{"formula": "Ti4TaB6", "sg": "Cmmm, orthorhombic", "xc": "r2SCAN", "Drude plasma frequency [eV]": 3.80, "Fermi-surface rms average of vF [×10⁵ m/s]": 3.67, "product of resistivity and mean free path [×10⁻¹⁶ Ω m²]": 13.5, "smallest principal plasma frequency [eV]": 2.71, "largest principal plasma frequency [eV]": 5.13, "figure of merit ρλ along the optimal transport axis [×10⁻¹⁶ Ω m²]": 7.60}
{"formula": "SrCu4SbP2", "sg": "P4/mmm, tetragonal", "xc": "r2SCAN", "Drude plasma frequency [eV]": 4.45, "Fermi-surface rms average of vF [×10⁵ m/s]": 6.70, "product of resistivity and mean free path [×10⁻¹⁶ Ω m²]": 17.2, "smallest principal plasma frequency [eV]": 3.68, "largest principal plasma frequency [eV]": 4.79, "figure of merit ρλ along the optimal transport axis [×10⁻¹⁶ Ω m²]": 14.8}
{"formula": "AgAu4Sn", "sg": "C2/m, monoclinic", "xc": "r2SCAN", "Drude plasma frequency [eV]": 6.86, "Fermi-surface rms average of vF [×10⁵ m/s]": 11.7, "product of resistivity and mean free path [×10⁻¹⁶ Ω m²]": 12.8, "smallest principal plasma frequency [eV]": 6.27, "largest principal plasma frequency [eV]": 7.15, "figure of merit ρλ along the optimal transport axis [×10⁻¹⁶ Ω m²]": 11.7}
{"formula": "Fe2NiPd6", "sg": "Fmmm, orthorhombic", "xc": "r2SCAN", "Drude plasma frequency [eV]": 5.59, "Fermi-surface rms average of vF [×10⁵ m/s]": 5.80, "product of resistivity and mean free path [×10⁻¹⁶ Ω m²]": 11.9, "smallest principal plasma frequency [eV]": 5.43, "largest principal plasma frequency [eV]": 5.76, "figure of merit ρλ along the optimal transport axis [×10⁻¹⁶ Ω m²]": 11.1}
{"formula": "LaY2Pt4", "sg": "Immm, orthorhombic", "xc": "r2SCAN", "Drude plasma frequency [eV]": 3.44, "Fermi-surface rms average of vF [×10⁵ m/s]": 4.23, "product of resistivity and mean free path [×10⁻¹⁶ Ω m²]": 19.3, "smallest principal plasma frequency [eV]": 2.93, "largest principal plasma frequency [eV]": 3.80, "figure of merit ρλ along the optimal transport axis [×10⁻¹⁶ Ω m²]": 15.8}
{"formula": "Sr2Pd3InSb4", "sg": "P-4m2, tetragonal", "xc": "r2SCAN+rVV10", "Drude plasma frequency [eV]": 3.31, "Fermi-surface rms average of vF [×10⁵ m/s]": 5.18, "product of resistivity and mean free path [×10⁻¹⁶ Ω m²]": 25.1, "smallest principal plasma frequency [eV]": 2.11, "largest principal plasma frequency [eV]": 3.77, "figure of merit ρλ along the optimal transport axis [×10⁻¹⁶ Ω m²]": 19.9}
{"formula": "Y5InTe4", "sg": "I4/m, tetragonal", "xc": "r2SCAN+rVV10", "Drude plasma frequency [eV]": 3.49, "Fermi-surface rms average of vF [×10⁵ m/s]": 6.18, "product of resistivity and mean free path [×10⁻¹⁶ Ω m²]": 25.6, "smallest principal plasma frequency [eV]": 3.29, "largest principal plasma frequency [eV]": 3.85, "figure of merit ρλ along the optimal transport axis [×10⁻¹⁶ Ω m²]": 21.3}
{"formula": "Ca3RhZn3", "sg": "C2/m, monoclinic", "xc": "r2SCAN", "Drude plasma frequency [eV]": 3.27, "Fermi-surface rms average of vF [×10⁵ m/s]": 3.77, "product of resistivity and mean free path [×10⁻¹⁶ Ω m²]": 20.0, "smallest principal plasma frequency [eV]": 2.48, "largest principal plasma frequency [eV]": 3.68, "figure of merit ρλ along the optimal transport axis [×10⁻¹⁶ Ω m²]": 16.2}
{"formula": "Ba2AgSn7", "sg": "P-4m2, tetragonal", "xc": "r2SCAN", "Drude plasma frequency [eV]": 4.53, "Fermi-surface rms average of vF [×10⁵ m/s]": 8.32, "product of resistivity and mean free path [×10⁻¹⁶ Ω m²]": 22.7, "smallest principal plasma frequency [eV]": 1.01, "largest principal plasma frequency [eV]": 5.50, "figure of merit ρλ along the optimal transport axis [×10⁻¹⁶ Ω m²]": 15.8}
{"formula": "La5Fe2B6", "sg": "R-3m, rhombohedral", "xc": "r2SCAN", "Drude plasma frequency [eV]": 1.30, "Fermi-surface rms average of vF [×10⁵ m/s]": 1.62, "product of resistivity and mean free path [×10⁻¹⁶ Ω m²]": 50.0, "smallest principal plasma frequency [eV]": 1.27, "largest principal plasma frequency [eV]": 1.34, "figure of merit ρλ along the optimal transport axis [×10⁻¹⁶ Ω m²]": 45.5}
{"formula": "CuAg6Zn5", "sg": "Immm", "xc": "r2SCAN", "Drude plasma frequency [eV]": 8.44, "Fermi-surface rms average of vF [×10⁵ m/s]": 12.8, "product of resistivity and mean free path [×10⁻¹⁶ Ω m²]": 9.20, "smallest principal plasma frequency [eV]": 8.07, "largest principal plasma frequency [eV]": 8.87, "figure of merit ρλ along the optimal transport axis [×10⁻¹⁶ Ω m²]": 8.40}
{"formula": "Hf2Zr3TiN6", "sg": "C2/m, monoclinic", "xc": "r2SCAN", "Drude plasma frequency [eV]": 6.93, "Fermi-surface rms average of vF [×10⁵ m/s]": 7.85, "product of resistivity and mean free path [×10⁻¹⁶ Ω m²]": 8.40, "smallest principal plasma frequency [eV]": 6.84, "largest principal plasma frequency [eV]": 7.09, "figure of merit ρλ along the optimal transport axis [×10⁻¹⁶ Ω m²]": 7.94}
{"formula": "Sc2ZrFe4Si4", "sg": "Immm", "xc": "r2SCAN", "Drude plasma frequency [eV]": 1.60, "Fermi-surface rms average of vF [×10⁵ m/s]": 1.74, "product of resistivity and mean free path [×10⁻¹⁶ Ω m²]": 35.8, "smallest principal plasma frequency [eV]": 1.31, "largest principal plasma frequency [eV]": 1.93, "figure of merit ρλ along the optimal transport axis [×10⁻¹⁶ Ω m²]": 26.0}
{"formula": "La2Zn2Sn3", "sg": "Cmcm, orthorhombic", "xc": "r2SCAN", "Drude plasma frequency [eV]": 2.32, "Fermi-surface rms average of vF [×10⁵ m/s]": 4.96, "product of resistivity and mean free path [×10⁻¹⁶ Ω m²]": 48.3, "smallest principal plasma frequency [eV]": 2.09, "largest principal plasma frequency [eV]": 2.71, "figure of merit ρλ along the optimal transport axis [×10⁻¹⁶ Ω m²]": 35.7}
{"formula": "Co2Ni5Pd2", "sg": "C2/m", "xc": "r2SCAN", "Drude plasma frequency [eV]": 5.71, "Fermi-surface rms average of vF [×10⁵ m/s]": 4.24, "product of resistivity and mean free path [×10⁻¹⁶ Ω m²]": 8.55, "smallest principal plasma frequency [eV]": 5.44, "largest principal plasma frequency [eV]": 6.11, "figure of merit ρλ along the optimal transport axis [×10⁻¹⁶ Ω m²]": 7.62}
{"formula": "RuRh4Pt4", "sg": "I4/mmm", "xc": "r2SCAN", "Drude plasma frequency [eV]": 6.08, "Fermi-surface rms average of vF [×10⁵ m/s]": 3.80, "product of resistivity and mean free path [×10⁻¹⁶ Ω m²]": 5.58, "smallest principal plasma frequency [eV]": 6.02, "largest principal plasma frequency [eV]": 6.19, "figure of merit ρλ along the optimal transport axis [×10⁻¹⁶ Ω m²]": 5.19}
{"formula": "Nb4C3", "sg": "R3m", "xc": "r2SCAN", "Drude plasma frequency [eV]": 2.54, "Fermi-surface rms average of vF [×10⁵ m/s]": 2.88, "product of resistivity and mean free path [×10⁻¹⁶ Ω m²]": 23.6, "smallest principal plasma frequency [eV]": 2.24, "largest principal plasma frequency [eV]": 2.67, "figure of merit ρλ along the optimal transport axis [×10⁻¹⁶ Ω m²]": 20.7}
{"formula": "MoRu3", "sg": "Imm2, orthorhombic", "xc": "r2SCAN", "Drude plasma frequency [eV]": 6.79, "Fermi-surface rms average of vF [×10⁵ m/s]": 5.48, "product of resistivity and mean free path [×10⁻¹⁶ Ω m²]": 6.19, "smallest principal plasma frequency [eV]": 6.33, "largest principal plasma frequency [eV]": 7.02, "figure of merit ρλ along the optimal transport axis [×10⁻¹⁶ Ω m²]": 5.58}
{"formula": "RhCu14Zn", "sg": "Amm2, orthorhombic", "xc": "r2SCAN", "Drude plasma frequency [eV]": 5.09, "Fermi-surface rms average of vF [×10⁵ m/s]": 5.78, "product of resistivity and mean free path [×10⁻¹⁶ Ω m²]": 11.9, "smallest principal plasma frequency [eV]": 4.36, "largest principal plasma frequency [eV]": 5.95, "figure of merit ρλ along the optimal transport axis [×10⁻¹⁶ Ω m²]": 9.02}
{"formula": "BaAl5", "sg": "P6/mmm, hexagonal", "xc": "r2SCAN", "Drude plasma frequency [eV]": 5.79, "Fermi-surface rms average of vF [×10⁵ m/s]": 8.02, "product of resistivity and mean free path [×10⁻¹⁶ Ω m²]": 13.1, "smallest principal plasma frequency [eV]": 5.23, "largest principal plasma frequency [eV]": 6.77, "figure of merit ρλ along the optimal transport axis [×10⁻¹⁶ Ω m²]": 10.6}
{"formula": "Ag5Zn5Ga2", "sg": "C2/m, monoclinic", "xc": "r2SCAN", "Drude plasma frequency [eV]": 7.02, "Fermi-surface rms average of vF [×10⁵ m/s]": 11.2, "product of resistivity and mean free path [×10⁻¹⁶ Ω m²]": 11.8, "smallest principal plasma frequency [eV]": 6.14, "largest principal plasma frequency [eV]": 7.80, "figure of merit ρλ along the optimal transport axis [×10⁻¹⁶ Ω m²]": 9.86}
{"formula": "Rh2AuZn8", "sg": "C2/m, monoclinic", "xc": "r2SCAN", "Drude plasma frequency [eV]": 4.98, "Fermi-surface rms average of vF [×10⁵ m/s]": 7.95, "product of resistivity and mean free path [×10⁻¹⁶ Ω m²]": 16.5, "smallest principal plasma frequency [eV]": 4.54, "largest principal plasma frequency [eV]": 5.28, "figure of merit ρλ along the optimal transport axis [×10⁻¹⁶ Ω m²]": 15.0}
{"formula": "La4ZnSi3", "sg": "Pmm2, orthorhombic", "xc": "r2SCAN", "Drude plasma frequency [eV]": 1.99, "Fermi-surface rms average of vF [×10⁵ m/s]": 2.85, "product of resistivity and mean free path [×10⁻¹⁶ Ω m²]": 40.3, "smallest principal plasma frequency [eV]": 0.46, "largest principal plasma frequency [eV]": 3.13, "figure of merit ρλ along the optimal transport axis [×10⁻¹⁶ Ω m²]": 17.8}
{"formula": "Ti6GaSn2", "sg": "P-62m, hexagonal", "xc": "r2SCAN", "Drude plasma frequency [eV]": 1.63, "Fermi-surface rms average of vF [×10⁵ m/s]": 1.60, "product of resistivity and mean free path [×10⁻¹⁶ Ω m²]": 33.3, "smallest principal plasma frequency [eV]": 1.35, "largest principal plasma frequency [eV]": 2.07, "figure of merit ρλ along the optimal transport axis [×10⁻¹⁶ Ω m²]": 21.1}